Computed values

vitreous ZrSiO4, one Ar atom, at one cell's bottleneck, in a ring of 2 Zr, 3 Si and 5 O atoms, centred 1.68 Å from the nearest atom of the undisturbed glass, closest contact Ar to O 2.59 Å
functional: PBE0-D3(BJ) on r²SCAN+rVV10 geometries
remark: not checked against measurements; a learned potential made the glass; bonds of the glass change
barrier to permeation (highest point of the easiest path through the glass, relative to the free gas): 2.47 eV
barrier to diffusion (highest point of the easiest path through the glass, relative to the lowest site): 2.15 eV

vitreous TiSi2O6, one Cl2 molecule, at one cell's bottleneck, in a ring of 7 Si and 7 O atoms, centred 1.69 Å from the nearest atom of the undisturbed glass, closest contact Cl to O 2.75 Å
functional: rev-vdW-DF2 on r²SCAN+rVV10 geometries
remark: not checked against measurements; a learned potential made the glass; for the intact gas, which may also react with the glass
barrier to permeation (highest point of the easiest path through the glass, relative to the free gas): 1.82 eV
barrier to diffusion (highest point of the easiest path through the glass, relative to the lowest site): 2.44 eV

vitreous As2Se3, one He atom, one amorphous cell, at the diffusion path's bottleneck, nearest atom 2.47 Å from its center in the gas-free matrix, minimum penetrant–matrix distance He–As 2.77 Å
functional: r²SCAN on r²SCAN+rVV10 geometries
remark: not checked against measurements; a learned potential made the glass
barrier to permeation (highest point of the easiest path through the glass, relative to the free gas): 0.37 eV
barrier to diffusion (highest point of the easiest path through the glass, relative to the lowest site): 0.33 eV

vitreous In2O3, one H2 molecule, at one cell's bottleneck, in a ring of 4 In and 4 O atoms, centred 1.42 Å from the nearest atom of the undisturbed glass, closest contact H to O 1.79 Å
functional: rev-vdW-DF2 on r²SCAN+rVV10 geometries
remark: not checked against measurements; a learned potential made the glass; for the intact gas, which may also react with the glass
barrier to permeation (highest point of the easiest path through the glass, relative to the free gas): 1.91 eV
barrier to diffusion (highest point of the easiest path through the glass, relative to the lowest site): 1.83 eV

vitreous InGaZnO4, one N2 molecule, at one cell's bottleneck, in a ring of 4 In, 2 Zn and 6 O atoms, centred 1.84 Å from the nearest atom of the undisturbed glass, closest contact N to Zn 2.06 Å
functional: r²SCAN on r²SCAN+rVV10 geometries
remark: not checked against measurements; a learned potential made the glass; bonds of the glass change; a lower path may be missing
barrier to permeation (highest point of the easiest path through the glass, relative to the free gas): 4.15 eV
barrier to diffusion (highest point of the easiest path through the glass, relative to the lowest site): 2.76 eV

a-SiOₓ (x = 1.75, Si40O70 model), one H2O molecule, at one cell's bottleneck, in a ring of 10 Si and 9 O atoms, centred 2.03 Å from the nearest atom of the undisturbed glass, closest contact H to O 1.68 Å
functional: PBE0-D3(BJ) on r²SCAN+rVV10 geometries
remark: not checked against measurements; the glass is a bond-switching model
barrier to permeation (highest point of the easiest path through the glass, relative to the free gas): 0.38 eV
barrier to diffusion (highest point of the easiest path through the glass, relative to the lowest site): 0.80 eV

vitreous GeO2, one H2O molecule, one amorphous cell, at the diffusion path's bottleneck, nearest atom 2.43 Å from its center in the gas-free matrix, minimum penetrant–matrix distance H–O 1.84 Å
functional: r²SCAN+rVV10
remark: not checked against measurements; a learned potential made the glass; the gas only turns or shifts at the saddle; a lower path may be missing
barrier to permeation (highest point of the easiest path through the glass, relative to the free gas): -0.02 eV
barrier to diffusion (highest point of the easiest path through the glass, relative to the lowest site): 0.73 eV
zero-point correction to the barrier to permeation: 0.09 eV

vitreous SnO2, one Ne atom
functional: rev-vdW-DF2 on r²SCAN+rVV10 geometries
remark: not checked against measurements; a learned potential made the glass
barrier to permeation (highest point of the easiest path through the glass, relative to the free gas, median over 5 cells): 2.95 eV
barrier to diffusion (highest point of the easiest path through the glass, relative to the lowest site, median over 5 cells): 2.23 eV

FSG dielectric (SiOF) with [F] = 7 at.% (Si36F8O68), one Xe atom, at one cell's bottleneck, in a ring of 10 Si and 10 O atoms, centred 1.55 Å from the nearest atom of the undisturbed glass, closest contact Xe to F 2.80 Å
functional: PBE0-D3(BJ) on r²SCAN+rVV10 geometries
remark: not checked against measurements; the glass is a bond-switching model
barrier to permeation (highest point of the easiest path through the glass, relative to the free gas): 2.11 eV
barrier to diffusion (highest point of the easiest path through the glass, relative to the lowest site): 2.39 eV

vitreous Zr2Al2O7, one H2 molecule, one amorphous cell, at the diffusion path's bottleneck, nearest atom 1.78 Å from its center in the gas-free matrix, minimum penetrant–matrix distance H–O 1.82 Å
functional: rev-vdW-DF2 on r²SCAN+rVV10 geometries
remark: not checked against measurements; a learned potential made the glass; for the intact gas, which may also react with the glass; the gas only turns or shifts at the saddle
barrier to permeation (highest point of the easiest path through the glass, relative to the free gas): 2.29 eV
barrier to diffusion (highest point of the easiest path through the glass, relative to the lowest site): 2.18 eV

vitreous MgSiO3, one Ne atom
functional: r²SCAN on r²SCAN+rVV10 geometries
remark: not checked against measurements; a learned potential made the glass; in some cells counted from a lower form of the glass
barrier to permeation (highest point of the easiest path through the glass, relative to the free gas, median over 5 cells): 1.75 eV
barrier to diffusion (highest point of the easiest path through the glass, relative to the lowest site, median over 5 cells): 1.54 eV

vitreous Y2Si2O7, one Ne atom, at one cell's bottleneck, in a ring of 2 Y, 2 Si and 4 O atoms, centred 1.53 Å from the nearest atom of the undisturbed glass, closest contact Ne to O 2.32 Å
functional: r²SCAN on r²SCAN+rVV10 geometries
remark: not checked against measurements; a learned potential made the glass; bonds of the glass change
barrier to permeation (highest point of the easiest path through the glass, relative to the free gas): 2.19 eV
barrier to diffusion (highest point of the easiest path through the glass, relative to the lowest site): 2.13 eV

vitreous CaMgSi2O6, one H2O molecule, at one cell's bottleneck, in a ring of 3 Ca, 1 Mg, 2 Si and 6 O atoms, centred 1.14 Å from the nearest atom of the undisturbed glass, closest contact H to O 1.37 Å
functional: rev-vdW-DF2 on r²SCAN+rVV10 geometries
remark: not checked against measurements; a learned potential made the glass; bonds of the glass change; for the intact gas, which may also react with the glass; a lower path may be missing
barrier to permeation (highest point of the easiest path through the glass, relative to the free gas): 1.50 eV
barrier to diffusion (highest point of the easiest path through the glass, relative to the lowest site): 2.35 eV

vitreous GeS2, one CO2 molecule, one amorphous cell, at the diffusion path's bottleneck, nearest atom 2.52 Å from its center in the gas-free matrix, minimum penetrant–matrix distance O–S 2.88 Å
functional: rev-vdW-DF2 on r²SCAN+rVV10 geometries
remark: not checked against measurements; a learned potential made the glass; the barrier is only a lower bound for its path
barrier to permeation (highest point of the easiest path through the glass, relative to the free gas): 0.45 eV
barrier to diffusion (highest point of the easiest path through the glass, relative to the lowest site): 0.77 eV

amorphous MgAl2O4, one Kr atom, at one cell's bottleneck, in a ring of 5 Al and 5 O atoms, centred 1.59 Å from the nearest atom of the undisturbed glass, closest contact Kr to O 2.54 Å
functional: PBE0-D3(BJ) on r²SCAN+rVV10 geometries
remark: not checked against measurements; a learned potential made the glass; bonds of the glass change; a lower path may be missing; the top is approximate, as no saddle converged
barrier to permeation (highest point of the easiest path through the glass, relative to the free gas): 4.99 eV
barrier to diffusion (highest point of the easiest path through the glass, relative to the lowest site): 3.88 eV